Simulation summary

tetragonal AlW [P4/mmm] by AM05 → lowest zone-center optical phonon frequency (negative if imaginary) 196.5 1/cm
monoclinic ZnN₆ [P2₁/c], uniaxial ε_[010] = +1.5%, ε⊥ = 0 by rVV10 → lowest zone-center optical phonon frequency (negative if imaginary) 28.57 1/cm
triclinic LaO₂ [P1̄] by PET-MAD-S 1.6 (machine-learned potential) → lowest zone-center optical phonon frequency (negative if imaginary) 34.82 1/cm
cubic Cs₃SeO₄F [P4̄3m], in the unit cell of Cs₃TeO₄F by SevenNet-0 (machine-learned potential) → lowest zone-center optical phonon frequency (negative if imaginary) 28.82 1/cm
tetragonal AuRaSeF [P4/nmm], in the unit cell of RaAuSF by r2SCAN → lowest zone-center optical phonon frequency (negative if imaginary) -57.10 1/cm
Cu3Au-type Pt₃Ti by r2SCAN → lowest zone-center optical phonon frequency (negative if imaginary) 100.6 1/cm
monoclinic Al₂AgO₃I [Cm] by SevenNet-0 (machine-learned potential) (remark: doubtful: it relaxed to a cell whose proportions differ from the given one's by over 8%) → lowest zone-center optical phonon frequency (negative if imaginary) 21.49 1/cm
monoclinic Sb₄O₂S₂TeSe [Cm], -1% uniaxial strain parallel to [010] by PET-OMat-S+D3(BJ) (machine-learned potential) → lowest zone-center optical phonon frequency (negative if imaginary) 44.67 1/cm
tetragonal Cr₂HfN [P4/nmm] by PBEsol → lowest zone-center optical phonon frequency (negative if imaginary) 71.34 1/cm
monoclinic Au₂RbCsBr₂F₄ [Cm], in the unit cell of CsRbAu₂Cl₂F₄ by r2SCAN → lowest zone-center optical phonon frequency (negative if imaginary) 27.60 1/cm
cubic CuMoZrHf [F4̄3m] by PBEsol → lowest zone-center optical phonon frequency (negative if imaginary) 150.6 1/cm, electron-phonon mass enhancement parameter λ 0.372, conduction-electron mean free path at 300 K 5.818 nm
rhombohedral Cd₂HgS₂Se [R3m], in the unit cell of HgMg₂S₂Se by PET-OMAD-S (machine-learned potential) → lowest zone-center optical phonon frequency (negative if imaginary) 17.85 1/cm